CaSb2F12 in No. 2 by r2SCAN+rVV10 => average second-order on-site IFC of Ca atoms 144 N/m, average second-order on-site IFC of Sb atoms 814 N/m, average second-order on-site IFC of F atoms 165 N/m
FePrGe3 in No. 107 by r2SCAN => average second-order on-site IFC of Pr atoms 94 N/m, average second-order on-site IFC of Fe atoms 205 N/m, average second-order on-site IFC of Ge atoms 107 N/m
SnZnF4 in No. 1 by r2SCAN => average second-order on-site IFC of Zn atoms 171 N/m, average second-order on-site IFC of Sn atoms 158 N/m, average second-order on-site IFC of F atoms 94 N/m
Cu5Ge in Cmmm by r2SCAN => average second-order on-site IFC of Cu atoms 99 N/m, average second-order on-site IFC of Ge atoms 108 N/m
TmP5 in No. 11 by r2SCAN => average second-order on-site IFC of Tm atoms 125 N/m, average second-order on-site IFC of P atoms 204 N/m
Sc2Se3 in No. 12 by r2SCAN => average second-order on-site IFC of Sc atoms 115 N/m, average second-order on-site IFC of Se atoms 105 N/m
PtCaSr2O6 in No. 14 by r2SCAN => average second-order on-site IFC of Sr atoms 86 N/m, average second-order on-site IFC of Ca atoms 165 N/m, average second-order on-site IFC of Pt atoms 763 N/m, average second-order on-site IFC of O atoms 168 N/m
Ni5O6 in No. 12 by r2SCAN+U => average second-order on-site IFC of Ni atoms 272 N/m, average second-order on-site IFC of O atoms 193 N/m
La2Se3 in No. 62 by r2SCAN+rVV10 => average second-order on-site IFC of La atoms 111 N/m, average second-order on-site IFC of Se atoms 86 N/m
InLaBa3O6 in No. 167 by r2SCAN => average second-order on-site IFC of Ba atoms 96 N/m, average second-order on-site IFC of La atoms 214 N/m, average second-order on-site IFC of In atoms 248 N/m, average second-order on-site IFC of O atoms 102 N/m
Ag2CuTaS4 in Pmn21 by r2SCAN => average second-order on-site IFC of Ag atoms 45 N/m, average second-order on-site IFC of Cu atoms 60 N/m, average second-order on-site IFC of Ta atoms 382 N/m, average second-order on-site IFC of S atoms 150 N/m
Sc5RbTe8 in No. 12 by r2SCAN+rVV10 => average second-order on-site IFC of Rb atoms 11 N/m, average second-order on-site IFC of Sc atoms 102 N/m, average second-order on-site IFC of Te atoms 88 N/m
Fe2Nd2O3Se2 in No. 139 by r2SCAN => average second-order on-site IFC of Nd atoms 193 N/m, average second-order on-site IFC of Fe atoms 97 N/m, average second-order on-site IFC of O atoms 157 N/m, average second-order on-site IFC of Se atoms 89 N/m
TaGaZn2N4 in No. 31 by r2SCAN => average second-order on-site IFC of Zn atoms 146 N/m, average second-order on-site IFC of Ga atoms 268 N/m, average second-order on-site IFC of Ta atoms 610 N/m, average second-order on-site IFC of N atoms 278 N/m
Fr2S2 in No. 71 by r2SCAN+rVV10 => average second-order on-site IFC of Fr atoms 31 N/m, average second-order on-site IFC of S atoms 97 N/m
zincblende GaAs by r2SCAN => average second-order on-site IFC of Ga atoms 152 N/m, average second-order on-site IFC of As atoms 181 N/m
CuGdO2 in No. 166 by r2SCAN => average second-order on-site IFC of Gd atoms 200 N/m, average second-order on-site IFC of Cu atoms 184 N/m, average second-order on-site IFC of O atoms 190 N/m
BaHI in No. 129 by r2SCAN+rVV10 => average second-order on-site IFC of Ba atoms 69 N/m, average second-order on-site IFC of H atoms 34 N/m, average second-order on-site IFC of I atoms 42 N/m
Ca2SeS in No. 123 by r2SCAN => average second-order on-site IFC of Ca atoms 83 N/m, average second-order on-site IFC of Se atoms 100 N/m, average second-order on-site IFC of S atoms 77 N/m
SnMnCs2Te4 in No. 70 by r2SCAN+rVV10 => average second-order on-site IFC of Cs atoms 20 N/m, average second-order on-site IFC of Mn atoms 79 N/m, average second-order on-site IFC of Sn atoms 159 N/m, average second-order on-site IFC of Te atoms 75 N/m
TlHf2C MAX phase by r2SCAN => average second-order on-site IFC of Hf atoms 241 N/m, average second-order on-site IFC of Tl atoms 89 N/m, average second-order on-site IFC of C atoms 234 N/m
A15 AuV3 by r2SCAN => average second-order on-site IFC of V atoms 127 N/m, average second-order on-site IFC of Au atoms 192 N/m
SnB2O3F2 in No. 157 by r2SCAN+rVV10 => average second-order on-site IFC of Sn atoms 124 N/m, average second-order on-site IFC of B atoms 509 N/m, average second-order on-site IFC of O atoms 390 N/m, average second-order on-site IFC of F atoms 206 N/m
Tm(OH)2Cl in Pnma by r2SCAN+rVV10 => average second-order on-site IFC of Tm atoms 235 N/m, average second-order on-site IFC of O atoms 392 N/m, average second-order on-site IFC of H atoms 273 N/m, average second-order on-site IFC of Cl atoms 70 N/m